Calculated properties

Task: estimate the PBEsol result for Rh2LaSi2 (I4/mmm).
Answer: resistivity at 300 K of a square wire 8 nm wide 26.0 μΩ cm

Task: estimate the r²SCAN+rVV10 result for Ag2BaSb2 (I4/mmm).
Answer: density 7.27 g/cm³, energy above competing phases 24 meV/atom, cohesive energy 3.38 eV/atom and states at Fermi level 0.36 per eV per atom

Task: estimate the r2SCAN result for K3AgW2O8 (C2/c).
Answer: energy of formation -2.1 eV/atom

Q: What does r2SCAN give for InYCs2F6 (Fm-3m)?
A: The net moment is 0.0 μB/atom.

Task: estimate the r²SCAN+rVV10 result for RhRuZrLi (F-43m).
Answer: energy of formation -0.4 eV/atom

Task: estimate the r2SCAN result for Na2SiO3 (Cmc21).
Answer: mean electron mass 0.49 m_e

Q: What does LDA give for PtMgBa (Pnma)?
A: The volume is 24 Å³/atom.

Task: estimate the r²SCAN+U result for MnLiBr3 (R-3) (remark: or more).
Answer: electron mass in the heaviest direction 50 mₑ and hole mass in the heaviest direction 50 mₑ

Q: What does HSE06 give for Ge2Se3Cl2 (Imm2)?
A: The calculated least direct gap is 1.96 eV.

Q: What does r2SCAN give for Cd2SiS4 (I-42m)?
A: The density-of-states mass of the electrons is 0.26 mₑ, the electron mass in the lightest direction is 0.25 mₑ, the electron mass in the heaviest direction is 0.32 mₑ, the electrons' distance to the next band at their edge is 1.64 eV, the density-of-states mass of the holes is 1.45 mₑ and the hole mass in the lightest direction is 0.74 mₑ.

Task: estimate the r²SCAN+D4 result for HoOI (P4/nmm) (remark: without LO-TO splitting).
Answer: top optical phonon 532 cm-1

Task: estimate the r2SCAN result for CaI2O6 (P21).
Answer: calculated band gap 4.3 eV

Q: What does r2SCAN give for SnAgSm3S7 (P63)?
A: The static permittivity is 16.

Task: estimate the r²SCAN+rVV10 result for CdNO3Br (Pna21).
Answer: density 4.20 g/cm³ and cohesive energy 3.40 eV/atom

Q: What does PBEsol give for NiCa2LiN2 (Pmmm)?
A: The resistivity at 300 K of a square wire 8 nm wide is 3.3 μΩ cm.

Q: What does r2SCAN give for AlCaLi (Imma)?
A: The energy of formation is -0.2 eV/atom.